First-principles data

r2SCAN meta-GGA gives a free-standing [110] NW (diameter 0.42 nm) of cubic cobalt monosilicide (CoSi) (P2₁3, no. 198) (wire stoichiometry Co₄Si₄, 8 atoms in the 1D unit cell) (remark: partly reconstructed from the ideal cut; magnetic here, unlike the bulk, perhaps spuriously) a mean change in bond length on relaxing from the ideal cut of 0.7 % and a largest distance between nuclei across the wire of 3.2 Å.

r²SCAN+rVV10 gives the reaction CH3* + H* → CH4(g) (recombinative desorption) at two neighbouring top atoms (Ga-CH3 and Ga-H) on In-substituted GaN(0001) (one In at the closest equivalent top-layer position with no bond to the reaction site, surface otherwise H-covered) (fractional H surface coverage 0.75, slab supercell with 1.05 nm² surface area per side) a Bader charge of the reacting H atom at the transition state of 0.09 e and a Bader charge of the reacting C atom at the transition state of -0.42 e.

CCSD(T)//ωB97X-D3(BJ) predicts that the gas-phase dissociation HNEt2 → NEt2 + H (parent molecule: diethylamine) (remark: not checked against measurements) has a bond dissociation energy at 0 K of 3.97 eV.

a collision-limit estimate on PBE0-D3(BJ) with Lindemann falloff predicts that the gas-phase reaction SiH3OCH(CH2N(CH3)2)(CH3) → CH3N(CH2)CH3 + SiH3OCHCH3 (remark: not checked against measurements) has a log10 of an upper bound on the rate constant in s⁻¹ (300 °C, in 100 Pa of N2) of -7.1.

r²SCAN+rVV10 gives layered hexagonal (held flat) Al0.67Sc0.33N with B on 8.33% of the cation sites (clamped to the wurtzite phase's (0001) plane at -2% biaxial strain, one quasi-random Al28Sc16B4N48 cell) an effective coordination number of Al of 3.4, a mean bond length of Al of 1.828 Å, an effective coordination number of Sc of 4.0, a mean bond length of Sc of 2.036 Å, an effective coordination number of B of 2.9 and a mean bond length of B of 1.481 Å.

rev-vdW-DF2 gives the Ge_Ir defect 0.8 Å beneath the Si-terminated (011) surface of IrSi (b < a < c setting, Ge relaxes off-site) (remark: this method missed its lab check on pure metals; metastable, as the impurity lies lower away from the site) a substitution energy (Ge taken from solid Ge, Ir returned to solid Ir) of 0.65 eV.

r2SCAN meta-GGA gives nitrogen-site germanium (Ge_{N}) in β-silicon nitride (P6₃/m, no. 176) (charge +1, on the N site with 3 Si at 1.73 Å, atom: N with 3 Si at 1.85 Å and 1 Ge at 2.16 Å, 2.2 Å from the defect) a Bader charge of N (ground state) of -2.18 e and a change in the Bader charge of N (from the perfect crystal) of 0.15 e.

PBEsol on r²SCAN+rVV10 geometries predicts that a free-standing (-111) film of 6 cation layers cut from monoclinic (P21/c) HfO2 (bare, doped with 2 N for O and 1 O vacancy per 44 Å² cell, dopants in the second cation layer) (remark: the same calculation in r2SCAN+rVV10 missed its lab check) has a segregation energy from the film's middle (negative if favorable) of -0.147 eV per N.

r²SCAN+rVV10 gives the reaction TaCl5 → TaCl4* + Cl* (dissociative adsorption) on Mo(110) surface, no adsorbates or surface termination groups (cell cross-section 1.12 nm² parallel to the surface) a zero-point correction to the adsorption energy before reaction of 0.01 eV.

optB88-vdW//rev-vdW-DF2 predicts that the reaction 13 NiSi2(s) + Ni(acac)2(g) → 14 NiSi(s) + 2 SiO2(s) + 10 SiC(s) + 7 H2(g) (acac: acetylacetonate) (remark: this method missed its lab check, putting depositions too far uphill) has an electronic reaction energy of -16.66 eV, a reaction free energy with each gas at 1 bar (200 °C) of -20.26 eV, a reaction free energy with each gas at 1 bar (300 °C) of -20.69 eV and a reaction free energy with each gas at 1 bar (400 °C) of -21.13 eV.

r²SCAN+rVV10//rev-vdW-DF2 gives *Ta(CH₃)Cl₂ → *Ta(CH₃)Cl + *Cl on Al₃Ta(110) (Al-terminated) (remark: the same calculation in rev-vdW-DF2 missed its lab check) an activation barrier from the adsorbed reactant of 0.58 eV.

r²SCAN with half a core hole predicts that the mean spectrum of 8 random O atoms in non-crystalline InGaZnO₄ (defect-free, melt-quenched sample 2, broadened by 1 eV, energy scale aligned to the experimental peak of ZnO) (remark: not checked against measurements; a learned potential made the glass) has a peak cross-section of the O K-edge absorption (1st of 2 peaks) of 0.91 Mb and a peak cross-section of the O K-edge absorption (2nd of 2 peaks) of 0.98 Mb.

HSE06 hybrid DFT gives interstitial platinum (Ptᵢ) diffusion in aluminum nitride (AlN) (path: the lowest for long-range travel within one plane, charge 0) (remark: not checked against measurements) a lowest principal value of the saddle's elastic dipole less the ground state's orientation average (positive if it expands the crystal) of -1.2 eV, a middle principal value of the saddle's elastic dipole less the ground state's orientation average (positive if it expands the crystal) of 2.2 eV and a highest principal value of the saddle's elastic dipole less the ground state's orientation average (positive if it expands the crystal) of 9.5 eV.

scalar-relativistic ωB97M-V predicts that an isolated pair of neutral Ne and V atoms (lowest electronic state found, relative to the separate atoms) (remark: not checked against measurements) has an interaction energy (1.5 Å apart) of 4.816 eV, an interaction energy (1.6 Å apart) of 2.983 eV, an interaction energy (1.8 Å apart) of 1.208 eV, an interaction energy (2 Å apart) of 0.575 eV, an interaction energy (2.2 Å apart) of 0.340 eV and an interaction energy (2.4 Å apart) of 0.233 eV.

LAK on r²SCAN geometries gives a Ga atom (bonded to 4 O; 3.73 Å from the defect) at an O vacancy (charge 0; the missing O was bonded to 3 Ga; nearest metals Ga at 1.5 Å, Ga at 1.9 Å, Ga at 2.5 Å, Ga at 3.1 Å and Ga at 3.5 Å) in amorphous Ga-Zn mixed oxide with a molar Ga-to-Zn ratio of 5:1 (remark: such values missed their lab check; a learned potential made the glass) a quadrupole coupling C_Q of ⁷¹Ga of -4.7 MHz.

ωB97M-V/SMD//B3LYP-D4 predicts that the aqueous cleavage of the Si-N bond of SiH(OH)2-NHSiH3 (a cluster model of silicon nitride) by acid hydrolysis with H3O⁺ (3 further explicit waters, etchant at 1 mol/L, associative path) (remark: this method missed its lab check) has a Gibbs energy of the reactant complex relative to the separated reactants (25 °C) of 28.9 kJ/mol, a Gibbs energy of the intermediate relative to the separated reactants (adduct, 25 °C) of 18.8 kJ/mol, a Gibbs energy of the second transition state relative to the separated reactants (Si-N breaks and H transfer, 25 °C) of 28.5 kJ/mol and a Gibbs energy of the product complex relative to the separated reactants (25 °C) of -32.5 kJ/mol.